compound  space group  case  method  remark  result
Zr3Mn3Ge2Si  P-62m  (10-10) surface, 5.7 Å film  HSEsol  doubtful  workfunction 3.49 eV
Cd2Zn4S5Se  #8  -  r²SCAN  -  calculated max. energy gap near E_F 1.135 eV; calculated energy of the lowest unoccupied state relative to the highest occupied state 1.135 eV